Computed values

barium hexathiohypodiphosphate(1 1 0) in P21/c, No. 14 | r²SCAN+rVV10 | E_vac − E_VBM: 5.79 eV
WZ gallium arsenide(10-10) | r²SCAN+rVV10 | E_vac − E_VBM: 5.09 eV; vs measured: GaAs (F-43m): ionisation energy 5.5 eV (photoemission threshold)
PtGe2Te2I2Br2 in P-3m1, (0001) surface | r²SCAN+rVV10 | E_vac − E_VBM: 4.49 eV
Be2GeSiN4(0 1 0) in Pmn21, No. 31 | DFT (r2SCAN) | E_vac − E_VBM: 6.55 eV
In2Cr3O12(1 0 0) in Ia-3d, No. 230, spin-unpolarized | DFT (r2SCAN) | E_vac − E_VBM: 7.53 eV
Te4O9 in R-3, (0001) surface | r²SCAN+rVV10 | E_vac − E_VBM: 6.93 eV
trirutile-type nickel antimonate(1 1 0) | r²SCAN+U | E_vac − E_VBM: 7.25 eV
NaGaSe2(1 1 0) in I-42d, No. 122 | DFT (r2SCAN) | E_vac − E_VBM: 5.71 eV
RbTlTi2O5(0 0 1) in P21/c, No. 14 | DFT (r2SCAN) | E_vac − E_VBM: 5.15 eV
Cu2Th3S7(10-10) in P63, No. 173 | DFT (r2SCAN) | E_vac − E_VBM: 5.08 eV
K3SbSe3(1 0 0) in P213, No. 198 | r²SCAN+rVV10 | E_vac − E_VBM: 4.31 eV
Na2Ba3Sr3Ca2B6N12(01-12) in R-3m, No. 166 | DFT (r2SCAN) | E_vac − E_VBM: 2.81 eV